| formula | space group | case | theory | remark | a<sub>iso</sub>(¹¹B) [MHz] | dipolar hyperfine coupling T of ¹¹B (A∥ = a<sub>iso</sub> + 2T) [MHz] |
|---|---|---|---|---|---|---|
| BN (boron nitride) | No. 216 | Ni<sub>B</sub>, charge 0, spin 3/2, about Td symmetry, nucleus: B with 4 N at 1.56 to 1.57 Å, 4.44 Å from the atom with the most spin, mean of 12 alike | HSE06 | in a test radical the isotropic part was over 25% off the all-electron value | -0.22 | 0.30 |